Simulation summary

crystal; symmetry; system; theory; remark; result; expt.
SnGe4Si3; P63mc; -; r2SCAN+rVV10; -; net magnetic moment 0.00 μB per atom; -
Hf2Tl3BBi2; P-3m1, no. 164; -; r2SCAN+rVV10; -; "density 11.38 g/cm³; cohesive energy 4.26 eV/atom; states at Fermi level 0.448 per eV per atom"; -
Cs2NaAlAs2; Ibam, no. 72; (010) surface plane; band alignment in G0W0 (on r2SCAN's bands); -; "ionisation energy by G0W0 2.41 eV; electron affinity by G0W0 -0.13 eV"; -
BaSrC3; P2_1/m, no. 11; (010) surface plane; r2SCAN+rVV10; -; ionization potential 2.36 eV; -
TiCo2Be; Fm-3m, no. 225; interstitial H; DFT-r2SCAN; -; "binding energy of one added H atom -0.31 eV; volume that one added H atom takes up 4.2 Å³; change of the cell's net moment with one H atom added 0.26 μB"; -
LiMg2AlTeSe2S; R-3m, no. 166; -; r2SCAN, with faces that a learned potential relaxed and DFT didn't; -; formation energy of a 5 nm particle, from slabs that a learned potential relaxed and DFT didn't -1.164 eV per atom; -
CuIn2AsS2; I-4m2, no. 119; -; DFT-HSE06; -; "calculated least direct gap 0.64 eV; calculated band gap with spin-orbit coupling 0.63 eV"; -
LiCu3Ti2O6; C2/m; -; vdW-DF-cx; -; formation energy -2.05 eV per atom; -
Tl4ZrTe4; R-3; -; r2SCAN+rVV10; -; calculated band gap 0.44 eV; -
NdBeSiBN4; P31c, no. 159; (10-12) surface plane; DFT-r2SCAN; may be polar; surface energy 1.87 J/m²; -
Lu2HfO4S; R-3m; -; DFT-r2SCAN; -; net magnetic moment 0.00 μB per atom; -
TaNb2Bi; I4/mmm, no. 139; -; DFT-r2SCAN; -; net magnetic moment 0.00 μB per atom; -
Ca4Nb2O9; P21/c; (20-1) surface; DFT-r2SCAN; -; surface energy 1.15 J/m²; -
Sc17TaMo2TcO36; P1, no. 1; -; DFT-r2SCAN; -; volume 11.3 Å³ per atom; -
SiI2; P63/m; -; r2SCAN+rVV10; -; formation energy -0.27 eV per atom; -
NbN; P-62m; -; DFT-r2SCAN; -; "density 7.75 g/cm³; cohesive energy 6.95 eV/atom; states at Fermi level 0.117 per eV per atom"; "NbN (cubic, Fm-3m): density = 8.47 g/cm³ (298 K); NbN (phase not stated): cohesive energy = 347 kcal/mol, or 7.52 eV per atom"
As2O5; C2/c; -; evGW0; -; calculated band gap 5.08 eV; -
GdBi17Sb6Se36; Pm, no. 6; -; r2SCAN+rVV10; -; "density 6.90 g/cm³; energy above competing phases 25 meV/atom; cohesive energy 3.14 eV/atom"; -
Cs2PdS; Cmcm, no. 63; -; DFT-HSE06; -; volume 31.9 Å³ per atom; -
Y12Co35AgB24; Cmmm, no. 65; -; DFT-r2SCAN; the magnetic order is undecided; "largest atomic moment 0.74 μB; magnetisation 0.01 T; size of the spin polarisation at Fermi level 1 %"; -
W3Mo2O15; Cc, no. 9; -; r2SCAN+rVV10; -; net magnetic moment 0.00 μB per atom; -
Al2Cr3N6; P6_322, no. 182; -; DFT-r2SCAN; -; "largest atomic moment 0.47 μB; magnetisation 0.00 T; lead of parallel spins over the best other order -3 meV per magnetic atom"; -
Ti(SO4)(OH)2; Pnma, no. 62; -; DFT-r2SCAN; -; formation energy -1.85 eV per atom; -
Cu3AuI4; P-43m, no. 215; -; r2SCAN+rVV10; -; "shear modulus 8 GPa; Young's modulus 22 GPa"; -